We ran r2SCAN on Pb substituting for Al at the Σ7 (321)[-111] symmetric tilt grain boundary in fcc Al (one Pb atom per 0.30 nm² of boundary, pulled along its normal at 0 K with the lateral lattice held, 52-site bicrystal 4.9 Å across at its narrowest with boundaries 14 Å apart) (remark: not checked against measurements) and found that its last normal stress before it first gives way is 2.2 GPa.